[LDA] (11-20) CdNa2STe surface (P3m1), 6.8-Å-thick slab: conduction band minimum below the vacuum level = 3.47 eV
[SOGGA] (10-11) SnCu2P2 surface (P-3m1), 8.8-Å-thick slab (remark: doubtful: it includes the strain energy of another functional's geometry): surface formation energy = 0.63 J/m^2
[MACE-MPA-0 (machine-learned potential)] (10-10) V2Nb4C3 surface (P31m), 13.7-Å-thick slab: surface formation energy = 2.77 J/m^2
[HSE06] Ni5Pd4Fe4, (100) film, thickness: approx. 9 Å, indexing: ordered cell (remark: doubtful: the cells may be in different spin or electronic states, so their differences needn't come from the stated change): E_vac − EF = 4.22 eV
[HISS] BaCoTe2O8 (C2/m): net magnetization = 0.25 Bohr magnetons per atom
[LDA] Mg3CuAl3Ge2 (P31m): electronic DOS in a window of about ±0.4 eV centered on the Fermi energy = 0.273 states/eV per atom
[HSE06] LaRh2P2 (P4/nmm), (100) surface, 8.3 Å film: electronic DOS in a window of about ±0.2 eV centered on the Fermi energy = 0.250 states/eV per atom
[MVS] Sn2TaS3Se3 (Cm): theoretical Eg = 0.00 eV
[PET-OMAD-S (machine-learned potential)] TiW7 (Im-3m), Zr substituting for Ti, 1 in 4: ΔE_sub = 0.78 eV
[r2SCAN] In5CoDy (P4/mmm), Cd_In defect (12-fold site), substituted fraction x = 1/20: electronic DOS in a window of about ±0.4 eV centered on the Fermi energy = 0.710 states/eV per atom, spin polarization P close to the Fermi level = -43.21 %, largest on-site spin moment = 4.696 Bohr magnetons
[PBEsol] CrTl2NaCl6 (P-3m1): bulk modulus K = 11 GPa
[LDA] PbZr3O7 (P21/m), N substituting for O (site 6 of 7), 1 in 28 (remark: doubtful: the moment doesn't fit the electron count, so bands are partly filled on this k-mesh): total spin magnetic moment of the cell = 0.555 Bohr magnetons, largest on-site spin moment = 0.070 Bohr magnetons
[PBEsol] Co4SiGe3 (Cm): formation energy per atom = -0.35 eV/atom
[HSE06] NbSc2Si2 (P4/mbm), Zr_Nb defect, substituted fraction x = 1/6 (remark: doubtful: it includes the strain energy of another functional's geometry): ΔE_sub = -0.11 eV
[OFR2] Ca2MgNi2 (Immm) (remark: doubtful: it includes the strain energy of another functional's geometry): formation energy per atom = -0.11 eV/atom
[r²SCAN+rVV10] Mo2WZrS8 (P-6m2), V_Mo⁰ defect, 36 atoms per supercell: electronic DOS in a window of about ±0.4 eV centered on the Fermi energy = 0.168 states/eV per atom
[BEEF-vdW] Rh3Ga (Pm-3m), (311) surface, 11.4 Å film (remark: doubtful: it includes the strain energy of another functional's geometry): surface formation energy = 1.76 J/m^2
[r²SCAN+rVV10] SrRuFeO6 (P312), (11-20) surface, 5.0 Å film: theoretical Eg = 0.78 eV
[HSE06] Na4TcO5 (I4), neutral O vacancy (5-fold site), 30-atom cell, from the pure elements (remark: doubtful: it includes the strain energy of another functional's geometry): formation energy = 3.13 eV
[LDA] YZr3N4 (Cmmm), neutral Zr vacancy (site 1 of 2), 32-atom cell, from the pure elements (remark: doubtful: it includes the strain energy of another functional's geometry): formation energy = 5.26 eV
[PBEsol+DMFT] Ga2Fe6N (P4/mmm): long-time d-shell moment in the paramagnet (maximum over sites) = 1.901 Bohr magnetons, max. d-shell μ_inst = 2.392 Bohr magnetons
[r²SCAN+D3(BJ)-ATM] NbCs2SBr5 (I4mm), V_Br⁰ defect (site 1 of 2), 36 atoms per supercell: total spin magnetic moment of the cell = 1 Bohr magnetons, largest on-site spin moment = 0.466 Bohr magnetons
[PET-OMat-S (machine-learned potential)] Rh5Ta4 (I4/mmm) (remark: without LO-TO splitting): highest optical phonon frequency at Γ = 212 cm^-1
[r2SCAN] InPd4Sc2Y (R-3m), La_Y defect, substituted fraction x = 1/4: electronic DOS in a window of about ±0.4 eV centered on the Fermi energy = 0.568 states/eV per atom
[TM] (100) GaAgBaGe2 surface (I-4m2), 6.9-Å-thick slab (remark: doubtful: it includes the strain energy of another functional's geometry): surface formation energy = 0.85 J/m^2
[HSE06] (110) Zn2AuPt3 surface (P4/mmm), 8.0-Å-thick slab (remark: doubtful: it includes the strain energy of another functional's geometry): surface formation energy = 1.56 J/m^2
[PBEsol] (100) KRbS surface (Pnma), 12.2-Å-thick slab: theoretical Eg = 1.68 eV
[PBEsol] PdRh4Sr2Sb3 (P-4m2), V_Rh⁰ defect (site 3 of 3), 30-site supercell, all Δμ = 0 relative to the elemental phases: formation energy = 0.00 eV
[PBEsol] (010) VAgBaTe3 surface (P21/m), 8.5-Å-thick slab: conduction band minimum below the vacuum level = 3.80 eV
[r2SCAN] Nb3Se2 (I4/mmm): theoretical Eg = 0.00 eV
[r²SCAN+D3(BJ)-ATM] AlPd6Hf (P4/mmm), Ta_Hf defect, substituted fraction x = 1/4: electronic DOS in a window of about ±0.4 eV centered on the Fermi energy = 0.367 states/eV per atom
[r2SCAN] Pb2CdSnSe4 (P2/m), Al substituting for Cd, 1 in 4: ΔE_sub = 0.49 eV